Computed values

r²SCAN+SOC gives RhBa3C3N3(0001) surface in No. 176 (11.5 Å film) (remark: doubtful: it includes the strain energy of another functional's geometry) a surface energy of 0.58 J m-2.
GGA-PBEsol gives the point defect B_Fe^{×} in iron aluminum boride FeAl2B2 in No. 127 (40-atom cell) a mean density of states in a window of roughly ±0.4 eV centred on E_F of 0.343 states/eV per atom, a spin polarization near the Fermi level of 0.74 % and a largest local spin magnetic moment μ_spin of 0.413 μB.
GGA-PBEsol predicts that C substituting for N in MnN4H8Cl2 in C2/m (1 in 12) has an energy of substitution of 0.62 eV.
LDA gives the (001) surface of ZrCoGe in Pnma (10.7 Å film) (remark: doubtful: it includes the strain energy of another functional's geometry) a surface energy of 2.71 J m-2.